First-principles data

Within r²SCAN, Sr₂Ag₂ZrS₅ (C2/m, No. 12) is found to have a first moment of the normalized silver partial phonon density of states of 69 cm-1, a first moment of the normalized strontium partial phonon density of states of 110 cm-1, a first moment of the normalized zirconium partial phonon density of states of 140 cm-1 and a first moment of the normalized sulfur partial phonon density of states of 219 cm-1.
Ba₂Cu₃O₅ (Immm, No. 71) was studied in r²SCAN, where its mean vibrational frequency equals 244 cm-1, its first-moment Debye temperature equals 468 K, its largest gap in the vibrational density of states (VDOS) equals 0 cm-1, its phonon zero-point energy EZP equals 45.4 meV/atom and its cv at 298 K equals 0.399 J/g·K.